Computed values

Calculations on monoclinic MnFe₂Ni (space group C2/m, #12) with PET-OMat-S (machine-learned potential) yield an average volume per atom of 11.2 Å3/atom.
With SevenNet-l3i5 (machine-learned potential), we obtain for hexagonal Zn₂SSe (space group P6₃mc, #186) an average volume per atom of 21.9 Å3/atom.